r²SCAN+rVV10 with HSE06 band edges run on cubic CuI(110) on Ca3WO6(001) finished: band offset VBM(CuI) − VBM(Ca3WO6) = 2.28 eV, band offset CBM(CuI) − CBM(Ca3WO6) = 0.213 eV
r²SCAN+rVV10 with HSE06 band edges run on P21/m ZrS3(001) on Pn-3m Cu2O(110) finished: band offset VBM(ZrS3) − VBM(Cu2O) = -1.07 eV, band offset CBM(ZrS3) − CBM(Cu2O) = -1.06 eV
r²SCAN+rVV10 with HSE06 band edges run on PrN(100) on LiCl(100) (remark: 4f levels left out) finished: band offset VBM(PrN) − VBM(LiCl) = 3.48 eV, band offset CBM(PrN) − CBM(LiCl) = -4.00 eV
r²SCAN+rVV10 with HSE06 band edges run on P63/mmc MoSe2(0001) on Pnma Mg2SiO4(100) finished: band offset VBM(MoSe2) − VBM(Mg2SiO4) = 1.22 eV, band offset CBM(MoSe2) − CBM(Mg2SiO4) = -4.16 eV